First-principles data

Within r²SCAN+U, Ca4Ti4O11 (space group P1) is found to have a largest atomic moment of 0.69 μB, a magnetisation of 0.00 T and a lead of parallel spins over the best other order of -28 meV per magnetic atom.

Ag$_{24}$RuP$_{23}$S$_{24}$ (space group Cm) was studied in r2SCAN meta-GGA (remark: the magnetic order is undecided), where its largest atomic moment equals 0.38 μB, its magnetisation equals 0.01 T and its lead of parallel spins over the best other order equals 0.0 meV per magnetic atom.

Mo2Cr (space group Cmcm) was studied in r2SCAN meta-GGA, where its largest atomic moment equals 1.24 μB, its magnetisation equals 0.00 T, its size of the spin polarisation at Fermi level equals 0.00 % and its lead of parallel spins over the best other order equals -20 meV per magnetic atom.

Within r2SCAN meta-GGA, ErLu$_2$Fe$_9$ (space group R$\bar{3}$m) (remark: 4f moments left out) is found to have a largest atomic moment of 2.67 μB, a magnetisation of 1.25 T, a size of the spin polarisation at Fermi level of 51 % and a lead of parallel spins over the best other order of 85 meV per magnetic atom.

Gd$_3$ScO (space group Pm$\bar{3}$m) was studied in r2SCAN meta-GGA, where its largest atomic moment equals 7.12 μB, its magnetisation equals 0.00 T, its size of the spin polarisation at Fermi level equals 0.00 % and its lead of parallel spins over the best other order equals -4 meV per magnetic atom.

ZrVGe (space group P4/nmm) was studied in r2SCAN meta-GGA, where its largest atomic moment equals 0.94 μB, its magnetisation equals 0.00 T, its size of the spin polarisation at Fermi level equals 0.00 % and its lead of parallel spins over the best other order equals -12 meV per magnetic atom.

Within DFT (PBEsol), Rh$_{36}$IrSn$_{23}$ (space group R3) (remark: the magnetic order is undecided) is found to have a largest atomic moment of 0.30 μB, a magnetisation of 0.01 T, a size of the spin polarisation at Fermi level of 19 % and a lead of parallel spins over the best other order of 0.0 meV per magnetic atom.

Ba$_{24}$Ge$_7$WO$_{40}$ (space group I$\bar{4}$m2) was studied in r²SCANh (remark: the magnetic order is undecided), where its largest atomic moment equals 0.60 μB and its magnetisation equals 0.02 T.

Y$_{24}$Al$_7$TcO$_{48}$ (space group P1) was studied in r2SCAN meta-GGA (remark: the magnetic order is undecided), where its largest atomic moment equals 0.88 μB, its magnetisation equals 0.02 T and its lead of parallel spins over the best other order equals 0.0 meV per magnetic atom.

MnZrO3 (space group R3c) was studied in HSE06 hybrid DFT, where its largest atomic moment equals 4.17 μB, its magnetisation equals 0.00 T and its lead of parallel spins over the best other order equals -30 meV per magnetic atom.

MnRuAs (space group P-62m) was studied in r2SCAN meta-GGA, where its largest atomic moment equals 3.91 μB, its size of the spin polarisation at Fermi level equals 49 % and its lead of parallel spins over the best other order equals 37 meV per magnetic atom.

K8Li8Pb7VF48 (space group P312) was studied in PBE0 (remark: the magnetic order is undecided), where its largest atomic moment equals 0.78 μB and its magnetisation equals 0.01 T.

Within r²SCAN+rVV10, CrZn$_{16}$Sn$_{15}$Sb$_{16}$As$_{16}$ (space group P1) is found to have a largest atomic moment of 2.97 μB, a magnetisation of 0.00 T and a lead of parallel spins over the best other order of -15 meV per magnetic atom.

Within r2SCAN meta-GGA, Mn$_7$Fe (space group Im$\bar{3}$m) is found to have a largest atomic moment of 3.61 μB, a magnetisation of 0.52 T and a size of the spin polarisation at Fermi level of 32 %.

Within r2SCAN meta-GGA, antiperovskite Ti$_3$TlC is found to have a largest atomic moment of 0.27 μB, a magnetisation of 0.00 T, a size of the spin polarisation at Fermi level of 0.00 % and a lead of parallel spins over the best other order of -6 meV per magnetic atom.

La2MnTiO6 (space group P21/c) was studied in r²SCAN+U, where its largest atomic moment equals 4.18 μB, its magnetisation equals 0.00 T and its lead of parallel spins over the best other order equals -3 meV per magnetic atom.